Computed values

Within DFT (PBEsol), the Σ5 (210)[001] symmetric tilt grain boundary in fcc Ir (0 K tensile test along the GB normal without lateral cell relaxation, 450 eV cutoff, 30-site bicrystal with a minimum width of 3.9 Å and a boundary every 13 Å) (remark: not checked against measurements) is found to have a last normal stress before it first gives way of 27.8 GPa.
the loss of Br⁻ from SnClBr2 on gas-phase electron attachment to leave neutral SnClBr was studied in CCSD(T)//ωB97X-D3(BJ) (remark: not checked against measurements), where its thermochemical threshold Eth(0 K) equals -1.95 eV.
a 5-atom Ag nanocluster on Ru(0001) with O occupying 25% of the hcp hollows in a (2×2) superstructure (most stable cluster geometry obtained, surface reaction not included) was studied in r²SCAN+rVV10 (remark: this method missed its lab check; a larger cell may hold a lower, longer shape; the slab's magnetism may be an artefact), where its binding energy per atom relative to isolated adatoms (positive = bound) equals 0.19 eV, its dissociation energy for loss of one atom as an isolated adatom equals 0.25 eV, its formation energy per atom relative to the bulk metal equals 0.40 eV, its average binding energy per atom of the supported cluster, free-atom reference (positive = bound) equals 2.77 eV and its dissociation energy into adsorbed 3-atom and 2-atom clusters equals 0.16 eV.
Within DFT (r2SCAN), a Zn atom (bonded to 4 O at 1.93 to 2.04 Å) in a-InZnO (In:Zn = 1:5) (quenched structure 2, no defects) (remark: such values missed their lab check; a learned potential made the glass) is found to have a C_Q (e²qQ/h) of ⁶⁷Zn of -15.6 MHz and a quadrupolar asymmetry parameter ηQ of 0.41.